{"compound": "the gas-phase reaction [Cd(OEt)2]2 → 2 Cd(OEt)2", "method": "a collision-limit estimate on CCSD(T)//PBE0-D3(BJ)", "remark": "not checked against measurements", "upper-bound log10 k(p→∞) at 200 °C, with k in s⁻¹": 1.1}
{"compound": "amorphous Si2N2O with 1.7 NH2, 3.4 OH and 3.4 NH per nm²", "system": "reacted O2 (split into O (on N) and O (on Si)), coverage 0.85 per nm²", "method": "r2SCAN on r2SCAN+rVV10 geometries", "remark": "one small patch, and a learned potential made the glass; the surface is metastable, as it has a lower form; other products may be lower", "vacuum level (VL) shift due to the adsorbate, referenced to the adsorbate-free surface [eV]": 0.33}
{"compound": "unpassivated (110) face of rutile-structured TiO₂", "system": "ordered monolayer of the carboxylic acid C13H10O2 (R-COOH → RCOO* + H*, R = biphenyl-4-yl, H* on a surface anion), coverage 5.23 molecules nm⁻², 2 per surface cell", "method": "rev-vdW-DF2", "remark": "sensitive to the slab's thickness; not every molecule is bonded to the surface; protons moved, so the layer isn't quite the equation's product", "number of adsorbate–surface bonds averaged over the molecules [per molecule]": 1, "mean bonding distance between oxygen in the molecule and titanium in the surface [Å]": 2.07}
{"compound": "vapor-phase H₂S addition to WOCl₄ producing W(OH)(SH)Cl₄", "method": "transition-state theory with Eckart tunneling on CCSD(T)//ωB97X-D3(BJ)", "remark": "not checked against measurements; may be far slower at low pressure; its basis overbinds saddles with such heavy atoms, so the barrier is probably too low", "log10 k_HPL at 100 °C (k in cm³/molecule/s)": -29.5, "log10 k_HPL at 200 °C (k in cm³/molecule/s)": -26.2, "log10 k_HPL at 300 °C (k in cm³/molecule/s)": -23.9, "log10 k_HPL at 400 °C (k in cm³/molecule/s)": -22.3}